According to r²SCAN+rVV10, I4/mmm WSi2(001) on P63mc GaN(10-10) has a minimum atom–atom distance between film and substrate of 1.82 Å and a dipole-induced potential shift at the interface of 0.489 eV.
According to r²SCAN+rVV10, the Ag (111) (Fm3̄m)/SiO₂ (101) (P4₁2₁2) interface has a minimum atom–atom distance between film and substrate of 2.25 Å and a dipole-induced potential shift at the interface of -2.87 eV.
At the r²SCAN+rVV10 level, the TiIr₃ (110) (Pm3̄m)/CuAlS₂ (110) (I4̄2d) interface shows a minimum atom–atom distance between film and substrate of 2.25 Å and a dipole-induced potential shift at the interface of -0.0659 eV.
At the r²SCAN+rVV10 level, the NbGa₃ (112) (I4/mmm)/SrO (100) (Fm3̄m) interface shows a minimum atom–atom distance between film and substrate of 2.15 Å and a dipole-induced potential shift at the interface of 3.41 eV.
At the r²SCAN+rVV10 level, the Nb₂Se (001) (C2/m)/MgMoO₄ (110) (C2/m) interface shows a minimum atom–atom distance between film and substrate of 2.27 Å and a dipole-induced potential shift at the interface of 0.193 eV.
At the r²SCAN+rVV10 level, Im-3m W(100) on R-3c Al2O3(01-12), fit 2 shows a minimum atom–atom distance between film and substrate of 2.14 Å and a dipole-induced potential shift at the interface of 0.952 eV.
At the r²SCAN+rVV10 level, the TiN (100) (Fm3̄m)/Ga₄GeO₈ (001) (C2/m) interface, coincidence cell 2 shows a minimum atom–atom distance between film and substrate of 2.07 Å and a dipole-induced potential shift at the interface of -1.88 eV.
According to r²SCAN+rVV10, the TiN (100) (Fm3̄m)/Sr₂B₂O₅ (001) (P2₁/c) interface has a minimum atom–atom distance between film and substrate of 2.09 Å and a dipole-induced potential shift at the interface of 1.59 eV.
According to r²SCAN+rVV10, the ZnO (101̄0) (P6₃mc)/SiO₂ (101̄0) (P3₂21) interface has a minimum atom–atom distance between film and substrate of 1.67 Å.
According to r²SCAN+rVV10, the TiIr₃ (110) (Pm3̄m)/GaP (110) (F4̄3m) interface has a minimum atom–atom distance between film and substrate of 2.19 Å and a dipole-induced potential shift at the interface of -0.0178 eV.
At the r²SCAN+rVV10 level, the ScPd₃ (100) (Pm3̄m)/CaS (100) (Fm3̄m) interface shows a minimum atom–atom distance between film and substrate of 2.61 Å and a dipole-induced potential shift at the interface of 1.39 eV.
At the r²SCAN+rVV10 level, the ZrGe₂ (010) (Cmcm)/NaCl (100) (Fm3̄m) interface shows a minimum atom–atom distance between film and substrate of 2.82 Å and a dipole-induced potential shift at the interface of 1.54 eV.
According to r²SCAN+rVV10, Fm-3m Au(100) on P4/nmm LaOBr(001) has a minimum atom–atom distance between film and substrate of 2.98 Å and a dipole-induced potential shift at the interface of 0.862 eV.
At the r²SCAN+rVV10 level, Pm-3m YB6(110) on Pm-3m KMgF3(110), fit 2 shows a minimum atom–atom distance between film and substrate of 2.18 Å and a dipole-induced potential shift at the interface of 0.0258 eV.
According to r²SCAN+rVV10, the LaAlO₃ (110) (Pm3̄m)/BiAlO₃ (112̄0) (R3c) interface has a minimum atom–atom distance between film and substrate of 1.92 Å.
At the r²SCAN+rVV10 level, Pm-3n Mo3Si(100) on P63mc AlN(10-10) shows a minimum atom–atom distance between film and substrate of 2.03 Å and a dipole-induced potential shift at the interface of 0.341 eV.
According to r²SCAN+rVV10, the Nb₂AlC (0001) (P6₃/mmc)/ZnS (110) (F4̄3m) interface has a minimum atom–atom distance between film and substrate of 2.51 Å and a dipole-induced potential shift at the interface of 0.755 eV.
At the r²SCAN+rVV10 level, the Ir (100) (Fm3̄m)/LaCuOS (102) (P4/nmm) interface shows a minimum atom–atom distance between film and substrate of 2.01 Å and a dipole-induced potential shift at the interface of 2.14 eV.
At the r²SCAN+rVV10 level, the In (001) (I4/mmm)/Ag₂SiS₃ (001) (P2₁/c) interface shows a minimum atom–atom distance between film and substrate of 2.82 Å and a dipole-induced potential shift at the interface of -0.683 eV.
According to r²SCAN+rVV10, Fm-3m TaN(100) on P42/nmc HfO2(001) has a minimum atom–atom distance between film and substrate of 2.07 Å and a dipole-induced potential shift at the interface of -1.10 eV.
At the r²SCAN+rVV10 level, the Al (111) (Fm3̄m)/AlGaN₂ (100) (Pmc2₁) [wurtzite (11-20)] interface shows a minimum atom–atom distance between film and substrate of 1.92 Å and a dipole-induced potential shift at the interface of -0.137 eV.
According to r²SCAN+rVV10, the Ti (0001) (P6₃/mmc)/K₂O (111) (Fm3̄m) interface has a minimum atom–atom distance between film and substrate of 3.57 Å and a dipole-induced potential shift at the interface of 2.59 eV.
According to r²SCAN+rVV10, the Ti₂InN (0001) (P6₃/mmc)/ZnGa₂S₄ (100) (I4̄) interface has a minimum atom–atom distance between film and substrate of 2.31 Å and a dipole-induced potential shift at the interface of -1.33 eV.
According to r²SCAN+rVV10, Fm-3m NbC(100) on R-3m RbSmSe2(10-14) has a minimum atom–atom distance between film and substrate of 2.88 Å and a dipole-induced potential shift at the interface of 0.457 eV.